Computed values

Formula	Space group	System	Method	Remark	Result
isolated W adatom on Mo(110) with 25% Zr in the top layer	-	-	RPBE	not checked against measurements; the added element's arrangement is assumed	lowest hopping diffusion barrier 2.025 eV
Cl_O defect in a-In-Ga-Zn-O with a cation ratio of In:Ga:Zn = 3:1:1	-	mean across sites, EF at CBM, reservoirs ½Cl2 and ½O2	HSE06	a learned potential made the glass; not checked against measurements; some sites trap no further electrons	ΔEf (charge +1) 1.29 eV
clean GaN(10-10) slab	-	F atom (bonded to Xe, and to Ga of the surface) of intact adsorbed XeF2, 1.01 nm⁻² coverage	r2SCAN ΔSCF on r2SCAN+rVV10 geometries	not checked against measurements; at best metastable, as a reacted form is lower; less sure, as electrons probably drifted into a level that the hole pulls down	F 1s BE shift (reference: F attached to Xe in XeF2 vapor) -1.70 eV; final-state term of ΔBE(F 1s) vs. gas-phase XeF2 (reference F bonded to Xe) -2.49 eV
Si3N4 on Si(111)	-	N atom (bonded to 2 H at 1.03 to 1.04 Å and 2 Si at 1.82 to 1.83 Å; bonded to the added H; 3.0 Å into the amorphous Si3N4 from the interface) at interstitial H (charge +1; 3.3 Å into the amorphous Si3N4 from the interface) in a stack	PBEsol ΔSCF on HSE06 geometries	atoms' shifts narrowly missed their lab check; one small model of the interface	ΔBE (N 1s, same atom, with defect minus without) 2.90 eV; initial-state part of the defect-induced N 1s BE shift (same atom, with vs. without the defect) 2.73 eV; final-state term of ΔEB(N 1s) relative to the same atom in the defect-free model 0.17 eV
unpassivated Ta(110) surface	-	reaction InMe3 → InMe2* + Me* (dissociative adsorption), slab model with a 1.23 nm² lateral cell	r2SCAN+rVV10	-	transition-state interatomic distance of the In–C bond broken in the reaction 2.64 angstrom; lower bound on the imaginary vibrational wavenumber of the transition state 182 cm^-1
a free-standing (001) film of 6 cation layers cut from antipolar orthorhombic (Pbca) Hf0.5Zr0.5O2	-	indexed on a 10.0 × 5.2 × 5.1 Å cell, Hf and Zr in alternate planes, at +3% biaxial strain, bare	r2SCAN+rVV10	not checked against measurements; it may have no barrier to the lower form; only metastable	⟨d_bond⟩ in cation layer 1 from the higher-E_vac face 2.063 angstrom; ⟨d_bond⟩ in cation layer 2 from the higher-E_vac face 2.141 angstrom; ⟨d_bond⟩ in cation layer 3 from the higher-E_vac face 2.136 angstrom; ⟨d_bond⟩ in cation layer 4 from the higher-E_vac face 2.137 angstrom; ⟨d_bond⟩ in cation layer 5 from the higher-E_vac face 2.141 angstrom; ⟨d_bond⟩ in cation layer 6 from the higher-E_vac face 2.063 angstrom
baddeleyite-type HfO2	-	(Y_Hf–Y_Hf) defect complex, charge -1, spin 1/2, about C1 symmetry, nucleus: Hf with 7 O at 2.04 to 2.26 Å, 3.89 Å from the atom with the most spin	DD-PBE0 on HSE06 geometries	a lower, rearranged state exists	site spin magnetisation (Voronoi-cell integration) -0.001 electrons
diffusion of the pair of substitutional Pd and a vacancy on Ni sites along the Σ3 (112)[1-10] symmetric tilt grain boundary in CsCl-type NiAl	-	-	PBEsol	not checked against measurements	defect segregation energy, E_seg, from the NiAl bulk to the boundary (negative for attraction) -0.28 eV
amorphous InGaZnO4 with 6.9 OH/nm²	-	band of the antisymmetric W-F stretch of F bonded to W (mixed with the Ga-O stretch of OH bonded to Ga and In; 2 modes per cell) at the reacting site after the step O-H* + O-WF5* → (O)2WF4* + HF (earlier: WF6 binds at O-H and loses F as HF), computational cell 1.2 nm² in area	r2SCAN+rVV10	not checked against measurements; one small patch, and a learned potential made the glass; the product may have lower forms	absolute IR intensity A per cell (E-field perpendicular to the surface) 18 km/mol
amorphous Ga-Zn oxide (Ga:Zn = 5:1)	-	O atom (bonded to 3 Ga; 3.42 Å from the defect) at an O vacancy (charge +2; the missing O was bonded to 3 Ga; nearest metals Ga at 2.1 Å, Ga at 2.6 Å, Ga at 2.7 Å, Ga at 2.9 Å and Ga at 3.8 Å)	LAK on r2SCAN geometries	such values missed their lab check; a learned potential made the glass; includes a lasting rearrangement of the glass	nuclear quadrupole coupling constant C_Q of ¹⁷O 6.47 MHz
p(2×2)-reconstructed Si(100) (initially bare, buckled dimers) after an uptake of 10.2 Cl atoms nm⁻²	-	one impact of a neutral 25 eV Kr atom, impinging normally, impact parameters 1.55 Å (Cl, 0.7 Å below the top) and 1.81 Å (Cl, 1.9 Å below the top), slab 0 K	r2SCAN+rVV10 on r2SCAN geometries	not checked against measurements; one trajectory, not a mean	ΔE from the pre-impact slab and free projectile to the relaxed slab and everything that left it, at rest 3.01 eV
bixbyite In2O3	-	(v_O–Sn_In) defect complex, In site with O coordination number 6 and average bond distance 2.19 Å, supercell moment 0 μB for charge +3, 1 μB for charge +2	HISS	one charge is never the lowest (negative U); the pair isn't bound at some charges; such values missed their lab check	vertical electron photoionization energy of the defect in charge state +2 1.46 eV
Mo_4 cluster on the clean m-ZrO2(-111) surface	-	not reacted with the substrate	PBEsol	the same calculation in r2SCAN+rVV10 missed its lab check	ΔE(upright or heaped − flat-lying) 0.29 eV
WSi2	I4/mmm, no. 139	phosphorus trapped by the tungsten vacancy, P coordinated by 7 Si and 1 W	r2SCAN	rough, from a coarse k-mesh	trace of the relaxation volume tensor 6.6 Å3
gaseous ZnCl2(NMe3)	-	name: dichloro(trimethylamine)zinc	binary-encounter-Bethe (BEB) theory on G0W0 levels//ωB97X-D3(BJ)	this method missed its lab check	maximum total EI cross section 20.0 Å²
the reaction HI* → H* + I* on Ir(111) precovered with 5.8 I per nm²	-	1.03 nm² cell	rev-vdW-DF2	this method missed its lab check on clean surfaces' barriers; any barrier to entering the layer is left out	saddle-point energy with respect to the gaseous reactant -0.68 eV
bare β-Si3N4(10-10)	-	S atom (bonded to 2 H, and to Si of the surface) of intact adsorbed H2S, coverage 0.76 per nm²	r2SCAN ΔSCF on r2SCAN+rVV10 geometries	its lab check passed, but had no case like this; less sure, as electrons probably drifted into a level that the hole pulls down	binding energy Eb of the sulfur 2p3/2 level with respect to the vacuum level of the surface without adsorbates (calibrated to one measured line) 172.05 eV
amorphous oxide of Ga and Zn in the atomic ratio 2:1	-	O atom (bonded to 3 Ga; 3.18 Å from the defect) at an O vacancy (charge 0; the missing O was bonded to 2 Ga and 1 Zn; nearest metals Ga at 1.5 Å, Ga at 1.5 Å, Zn at 2.3 Å, Ga at 2.9 Å and Ga at 3.3 Å)	LAK on r2SCAN geometries	such values missed their lab check; a learned potential made the glass	nuclear quadrupole coupling constant C_Q of ¹⁷O 4.63 MHz
amorphous oxide of In and Ga in the atomic ratio 1:5	-	O atom (bonded to 1 In and 2 Ga at 1.82 to 2.14 Å), defect-free quenched configuration #8	LAK on r2SCAN geometries	such values missed their lab check; a learned potential made the glass	nuclear quadrupole coupling constant C_Q of ¹⁷O 4.94 MHz
amorphous oxide with a metal composition of In:Ga:Zn = 1:1:2	-	O atom (bonded to 3 In and 1 Zn; 3.17 Å from the defect) at an O vacancy (charge 0; the missing O was bonded to 2 In, 1 Ga and 1 Zn; nearest metals Ga at 1.6 Å, In at 1.9 Å, Zn at 2.3 Å, In at 2.7 Å and Ga at 3.0 Å)	r2SCAN	such values missed their lab check; a learned potential made the glass; includes a lasting rearrangement of the glass	nuclear quadrupole coupling constant C_Q of ¹⁷O 3.11 MHz; EFG asymmetry parameter η 0.89
(101) surface of α-cristobalite SiO2 with 4.9 Q³ silanols/nm²	-	band of the O-H stretch of hydrogen-bonded OH bonded to Si (the higher in wavenumber of 2 such; one mode per cell) at the reacting site after the step Si-O-H* + HfCl4 → Si-O-HfCl3* + HCl (earlier: SiCl4 binds at O-H and loses Cl as HCl, then H2O replaces the grafted group's Cl with OH, releasing HCl (three times)), computational cell 1.6 nm² in area	r2SCAN+rVV10	such values missed their lab check in r2SCAN+rVV10; the product may have lower forms	harmonic normal-mode frequency 3564 cm^-1; harmonic frequency ω of the deuterated analog (D for H) 2597 cm^-1
XeF2 on hydroxylated β-Ga2O3(010) (5.8 terminal and 5.8 bridging OH per nm²)	-	coverage 0.73 per nm², reacted: split into Xe (unbound) and 2 × F (on Ga), 2 Xe-F bonds opened	r2SCAN+rVV10	not checked against measurements; other products may be lower	adsorption energy with surface reaction, referenced to the gas-phase molecule (exothermic negative) -1.47 eV
rutile TiO2	P42/mnm, no. 136	(H_i–Ga_Ti) defect complex, spin-1/2 center with charge -1 and roughly C1 symmetry	r2SCAN on HSE06 geometries	-	net spin magnetization summed over all Ga sites 0.00 electrons; net spin magnetization summed over all H sites 0.00 electrons; net spin magnetization summed over all O sites 0.01 electrons; net spin magnetization summed over all Ti sites 0.99 electrons
cation-codoped polar orthorhombic Hf0.5Zr0.5O2 containing Sr (6.25% of cation sites) and Nb (12.5% of cation sites)	-	fully relaxed Hf13Zr13Nb4Sr2O64 supercell, one special quasi-random structure	LDA	not checked against measurements	K_VRH 217 GPa; Hill-averaged shear modulus 99 GPa